First-principles data

r2SCAN+U and HSE06 gives NiW3(PO4)6 [P1] (remark: signs depend on the cell's orientation) a piezoelectric strain coefficient (d21) of 1.2 pC/N, a piezoelectric strain coefficient (d22) of -0.5 pC/N, a piezoelectric strain coefficient (d23) of -1.6 pC/N, a piezoelectric strain coefficient (d24) of 4.0 pC/N, a piezoelectric strain coefficient (d25) of -0.6 pC/N and a piezoelectric strain coefficient (d26) of -1.5 pC/N.
DFT (r2SCAN) predicts that Nd2O2Te [I4/mmm] (at 300 K) has a lattice thermal conductivity of 7.1 W/(m K), an isotopically pure lattice thermal conductivity of 7.2 W/(m K), a lattice thermal conductivity in 100 nm grains of 5.4 W/(m K), a lattice thermal diffusivity of 4.2 mm²/s, an isochoric heat capacity of 1.69 MJ/(m³ K) and a heat capacity weighted anharmonic linewidth percent of frequency of 1.3.
DFT (r2SCAN) gives ReTb3O7 [Amm2, #38] a rms displacement along one axis at 298 K (Tb) of 0.069 Å, a rms displacement along one axis at 298 K (Re) of 0.057 Å and a rms displacement along one axis at 298 K (O) of 0.090 Å.
r2SCAN+SOC gives BaAuSe3 [P21/m] (remark: The undoped crystal's own electrons and holes change the coefficient by 10 μV/K or more up to 10²¹ per cm³ at 300 K, up to 10²¹ at 600 K and up to 10²¹ at 900 K, and the second set's often at heavier doping and lower temperature too. Those values, of which some even have their sign reversed, hang on the overlap, and on giving electrons and holes the same relaxation time. r2SCAN can close a real gap. HSE06 gives these bands no gap) a undoped Seebeck coefficient (third, 300 K) of 8 μV/K, a undoped Seebeck coefficient (third, 600 K) of 16 μV/K and a undoped Seebeck coefficient (third, 900 K) of 22 μV/K.
r2SCAN+U predicts that sidorenkite (sodium manganese carbonophosphate) has a magnetic moment of 0.00 μB/atom.
DFT (r2SCAN) predicts that Rb6Si10O23 [Amm2, #38] (remark: without LO-TO splitting) has a highest zone-center phonon of 1152 cm-1.
r2SCAN+rVV10 gives HfBa2Se2S2 [I4/mmm, #139] a rms displacement at 298 K (S, c) of 0.122 Å and a rms displacement at 298 K (S, perpendicular to c) of 0.100 Å.
r2SCAN+SOC predicts that conduction electrons in BiAsSe3 [P21/m, #11] (remark: The undoped crystal's own electrons and holes change the coefficient by 10 μV/K or more up to 10¹⁸ per cm³ at 300 K, up to 10¹⁹ at 600 K and up to 10²⁰ at 900 K, and the second set's often at heavier doping and lower temperature too. Those values, of which some even have their sign reversed, hang on the gap, and on giving electrons and holes the same relaxation time. r2SCAN usually makes a gap too narrow. HSE06 gives these bands a gap of 0.30 eV) has a highest power factor over relaxation time (300 K) of 7.1 ×10¹⁰ W/(m K² s), a highest power factor over relaxation time (600 K) of 16 ×10¹⁰ W/(m K² s) and a highest power factor over relaxation time (900 K) of 23 ×10¹⁰ W/(m K² s).
r2SCAN+SOC predicts that mobile holes (h⁺) in PdZnLa2O6 [P21/c, #14] has a Seebeck coefficient at 600 K (doping 1e+18 per cm³) of 765 μV/K, a Seebeck coefficient at 600 K (doping 1e+19 per cm³) of 567 μV/K, a Seebeck coefficient at 600 K (doping 1e+20 per cm³) of 370 μV/K and a Seebeck coefficient at 600 K (doping 1e+21 per cm³) of 184 μV/K.
DFT (r2SCAN) predicts that orthorhombic lithium thioindate has a mean longitudinal polar phonon of 42 meV.
r2SCAN+rVV10 and r2SCAN gives SnAl2Te [I-42d, #122] (remark: signs depend on the cell's orientation) a piezoelectric stress coefficient (e14) of 0.21 C/m² and a piezoelectric stress coefficient (e36) of 0.18 C/m².
DFT (r2SCAN) gives eta-Mn3N2 [I4/mmm] a highest phonon frequency of 640 cm-1, a mean phonon frequency of 312 cm-1, a Debye temperature of the mean phonon frequency of 598 K, a widest phonon gap of 87 cm-1, a zero point energy of 58.0 meV/atom and an isochoric specific heat at 298 K of 0.526 J/(g K).
r2SCAN+rVV10 and r2SCAN predicts that Ba3Te2S [P-3m1, #164] has an electron Frohlich coupling of 1.84, an electron polaron binding of 41 meV, an electron polaron mass of 0.59 m_e, a hole Frohlich coupling of 2.24, a hole polaron binding of 51 meV and a hole polaron mass of 1.1 m_e.
r2SCAN+SOC predicts that mobile holes (h⁺) in NbScSr2O6 [C2/m, #12] has a Seebeck coefficient at 300 K (doping 1e+18 per cm³) of 719 μV/K, a Seebeck coefficient at 300 K (doping 1e+19 per cm³) of 521 μV/K, a Seebeck coefficient at 300 K (doping 1e+20 per cm³) of 327 μV/K and a Seebeck coefficient at 300 K (doping 1e+21 per cm³) of 157 μV/K.
DFT (r2SCAN) gives pyrite-type MgSe2 a mean longitudinal polar phonon of 36 meV.
HSE06+SOC gives holes in Mg2HgSe3 [Cc] a highest power factor over relaxation time (300 K) of 10 ×10¹⁰ W/(m K² s), a highest power factor over relaxation time (600 K) of 23 ×10¹⁰ W/(m K² s) and a highest power factor over relaxation time (900 K) of 34 ×10¹⁰ W/(m K² s).